Computed values

trigonal MgZnO2 (P3m1) (+1.5% uniaxial strain parallel to [0001]) was studied in PBEsol+D3, where its calculated band gap equals 1.83 eV. In experiments on Mg0.5Zn0.5O (alloy), the band gap is 4.5 eV (film).